Computed values

ordered Al0.25Ga0.75As0.25Sb0.75 [Pmm2, no. 25] was studied in HSE, where its theoretical lowest direct bandgap equals 0.943 eV.
ordered Ga0.75Al0.25P0.5As0.5 [P3m1, no. 156] (+0.8% [1-100] uniaxial strain) was studied in r²SCAN, where its volume equals 21.6 Å³/atom.
Within r²SCAN, RhAl3S6 [R-3, no. 148] (+1.6% [0001] uniaxial strain) is found to have a volume of 17.7 Å³/atom.
Within LDA, ordered Sn0.1Ge0.3Si0.6 [I-4m2, no. 119] is found to have a K_0 of 83 GPa.
ordered Si0.5Ge0.375Sn0.125 [P3m1, no. 156] was studied in LDA, where its heat of formation equals 0.07 eV per atom.
Within PET-MAD-S 1.6 (machine-learned potential), TlScCl2F4 [C2/m, no. 12] (remark: without LO-TO splitting) is found to have an ω_max(Γ) of 500 1/cm.
Within r²SCAN, RbGaBr6 [P1, no. 1] (remark: doubtful) is found to have a harmonic average of the effective mass of holes over crystal directions of 3.290 m_0.
Mo2RhAl [P4/mmm, no. 123] was studied in GGA-PBEsol, where its heat of formation equals -0.25 eV per atom.
Within GGA-PBEsol, Ti2TaWC4 [P2/m, no. 10] is found to have an average DOS within approximately ±0.2 eV of the Fermi level of 0.341 states/eV per atom, a G_VRH of 221.6 GPa, a Young's modulus (Voigt–Reuss–Hill average) of 538.7 GPa, a ν (Hill average) of 0.215, a longitudinal wave speed c_L in a polycrystal of 7.690 km/s and a polycrystalline shear wave velocity of 4.632 km/s.
Within r2SCAN+rVV10, SrCa3Ag [Pm-3m, no. 221] is found to have a heat of formation of -0.06 eV per atom.
Zn2PCl2 [C2/m] (on the lattice of Hg2PCl2) was studied in r²SCAN, where its theoretical energy band gap equals 2.19 eV.
Within GGA-PBEsol, In4N2PSb [P3m1, no. 156] (-3% isotropic strain within the (0001) plane) is found to have a half-trace of the in-plane stress tensor (compression negative) of -2.973 GPa.